bare Ru(0001), Si atom (bonded to C and 3 Cl) of intact adsorbed SiMeCl3, coverage 0.99 per nm²; r2SCAN+rVV10 (remark: at best metastable, as a reacted form is lower); Si-C bond distance 1.83 Å; length of the shortest silicon–chlorine bond 2.03 Å; longest Si–Cl bond length 2.07 Å; z coordinate relative to the highest non-hydrogen atom of the slab without adsorbate 3.6 Å
zincblende GaAs, complex of a Se substitutional on As and a H interstitial, charge 0, atom: As with 4 Ga at 2.42 to 2.46 Å, 3.0 Å from the defect; r2SCAN ΔSCF (remark: such values missed their lab check; one k-point can split like atoms by about 0.3 eV); As 3d XPS chemical shift relative to the defect-free host -0.14 eV; initial-state component of the arsenic 3d XPS chemical shift, referenced to the defect-free host -0.14 eV; screening contribution to the As 3d binding-energy shift with respect to the pristine crystal 0.00 eV
(10-10)-oriented β-Si3N4 with 4.5 NH2 and 4.5 NH surface species per nm², gain peak (mostly the antisymmetric C-H stretch of CH3 bonded to Si) in the infrared difference spectrum (after less before, reacting groups only, field normal to the surface, 20 cm-1 line width) of the step N-H* + SiMe3(NMe2) → N-SiMe3* + HNMe2, 1.3 nm² cell; r2SCAN+rVV10 (remark: such values missed their lab check in r2SCAN+rVV10; the product may have lower forms); ν̃_harm 3086 cm⁻¹
InF3 surface with (01-12) orientation, ligand transfer F* + Zn(C2H5)2 → C2H5* + ZnF(C2H5), which hands C2H5 to a top In atom (originally bonded to 6 F), 1.17 nm² cell; r2SCAN+rVV10 (remark: other bonds change too; the saddle may be that of another motion); Bader charge on the reacting F atom in the transition state -0.77 e; Bader charge on the reacting Zn atom in the transition state 1.06 e; Bader charge on the reacting C atom in the transition state -0.24 e
α-quartz SiO2 (P3221), B on Si's site next to N on O's site, in its lowest form at each charge; DD-r2SCAN (remark: the supercell may bias an open shell's anisotropy; not checked against measurements); formation energy shift per percent of tensile biaxial (001) strain, q = -1, at EF = EV 30 meV/%; dE_f/dε for uniaxial stress ∥ [100] (ε > 0 in tension, q = -1, EF = E_VBM, min. over orientations) -5 meV/%; formation energy change per unit tensile strain under [100] uniaxial stress, highest value over orientations, q = -1, EF at the valence band maximum 30 meV/%
rutile GeO2 (P42/mnm), complex of an Al substitutional on Ge and an Al substitutional on Ge, charge -1, spin 1/2, about Cs symmetry, nucleus: O with 3 Ge at 1.89 to 1.90 Å, 2.66 Å from the atom with the most spin, mean of 2 alike; HSE06 hybrid DFT; site-projected net spin of p character (PAW sphere) 0.019 electrons
rhombohedral LaAlO3, complex of a H interstitial and a H interstitial, charge 0, Ci symmetry, local vibrational mode: the 4th highest of 5, mainly a rattling of the whole H2 molecule; r2SCAN meta-GGA; ν_harm 1011 cm⁻¹
fluorinated monoclinic HfO2(001), with 7.6 bridging F per nm², Ru atom (bonded to 10 C) of intact adsorbed Ru(EtCp)2, coverage 0.95 per nm²; r2SCAN ΔSCF on r2SCAN+rVV10 geometries (remark: not checked against measurements; one of several forms of this termination; the surface is metastable, as it has a lower form; less sure for a transition metal in a compound); core-level Ru 3d5/2 binding-energy shift (relative to Ru bonded to 10 C in gaseous Ru(EtCp)2) 0.05 eV; initial-state part of the Ru 3d5/2 shift (relative to Ru bonded to 10 C in gaseous Ru(EtCp)2) 0.92 eV; final-state (screening) part of the Ru 3d5/2 shift (relative to Ru bonded to 10 C in gaseous Ru(EtCp)2) -0.87 eV